We ran DFT-r2SCAN on Mg at the Σ5 (001) twist grain boundary in bcc Mo (substituting for Mo, 2.01 solute atoms per nm²) and found that its minimum Mg-Mo distance is 2.74 Å, its net Bader charge of the Mg solute atom is 1.56 e and its segregation-induced normal expansion of the grain boundary, relative to the undecorated boundary is 0.05 Å.